Ho on β-Ga2O3(001) | r2SCAN | interface energy -6.55 J/m²